Computed values

CoCp(CO)2 adsorbed on bare MgO(100), molecularly adsorbed at 0.71 per nm² by r2SCAN+rVV10 → E_def(surface) 0.04 eV, adsorbate preparation energy 0.01 eV, adsorbate-surface interaction energy E_int at the adsorbed geometry -0.84 eV, nonlocal correlation contribution to the adsorption energy (dispersion) -0.40 eV
reaction Ni(tmeda)Cl2* + Al* → Ni(tmeda)Cl* + AlCl* on Al-terminated Ni2Al3(10-11), tmeda: tetramethylethylenediamine by rev-vdW-DF2 (remark: the barrier may be too low, as DFT didn't follow the whole path) → Ni-Cl separation at the saddle point for the dissociating bond 3.84 Å, transition-state Cl–Al distance for the bond being formed 3.00 Å, magnitude of the imaginary vibrational wavenumber at the saddle point, slab kept rigid 61 1/cm, Bader charge on the adsorbate in the transition state (net) -2.80 e, ZPVE correction to the forward barrier height -0.02 eV
GaN, pair made of a Fe dopant on a Ga site and a Si dopant on a Ga site, charge +1, spin 5/2, about C1 symmetry, nucleus: Ga with 4 N at 1.95 Å, 3.2 Å from the atom with the most spin by r2SCAN on HSE06 geometries (remark: the isotropic part lacks core polarization; in a test radical the isotropic part was over 25% off the all-electron value) → ⁶⁹Ga isotropic hyperfine coupling 7.71 MHz, b(⁶⁹Ga) (axial hf term, A∥ = a + 2b) 1.11 MHz
a Si vacancy near the interface of SiO2 on 4H-SiC(11-20), 3.8 Å into the 4H-SiC from interface 1, at a site bonded to 4 C by r²SCAN (remark: one site in one model; shallow levels aren't counted; the defect moves or rebonds away from this site) → favored charge state with the Fermi energy at the 4H-SiC VBM 2 e, stable charge state at the CBM of 4H-SiC -3 e
Cl at the Σ5 (310)[001] symmetric tilt grain boundary in bcc W, substituting on the most open W site, one solute atom per 0.79 nm² by r²SCAN (remark: this method missed its lab check) → energy of the segregated solute minus that of the solute on a substitutional site in bulk W -1.82 eV
bare wurtzite ZnO(10-10), surface Zn atom (bonded to 3 O, and to Cl of the adsorbate; 0.2 Å below the adsorbate-free surface's top heavy atom) beside the adsorbed product of the step Si2Cl6 → SiCl3* + SiCl3* (SiCl3 = trichlorosilyl), coverage 0.75 per nm² by r2SCAN+rVV10 (remark: the product may have lower forms) → Zn-O bond length (min) 1.88 Å, maximum bond distance r_max(Zn–O) 1.96 Å, interatomic distance of the Zn-Cl bond (substrate to adsorbate) 2.56 Å
Hf0.5Zr0.5O2:La,V (9.38 and 9.38 cat%, respectively) in the monoclinic P21/c phase, zero stress, one Hf13Zr13La3V3O64 special quasirandom structure (SQS) by r2SCAN+rVV10 → volumetric mass density 7.436 g/cc, effective frequency of the polar phonons 299 1/cm
Ga substituting for one Si atom at a depth of 0.7 Å in Si/Ti-terminated TiSi(210), b < c < a setting by r2SCAN+rVV10 on rescaled rev-vdW-DF2 geometries (remark: the same calculation in rev-vdW-DF2 missed its lab check on pure metals) → formation energy of substitutional Ga at the Si site relative to GaH3(g) − 3/2 H2(g) and Si(s) -0.94 eV, E_seg (vs. equivalent site 5.0 Å deep, negative when this site is preferred) 0.05 eV